First-principles data

product-side complex on the gas-phase ligand-exchange pathway from ReCl₅ + Zn(C₂H₅)₂ to Re(C₂H₅)Cl₄ + Zn(C₂H₅)Cl, triplet state by ωB97X-D3(BJ) → Zn-Cl internuclear distance for the bond formed in going from reactants to products 2.38 angstrom, Mayer bond order of the Zn–Cl bond formed in the reaction 0.47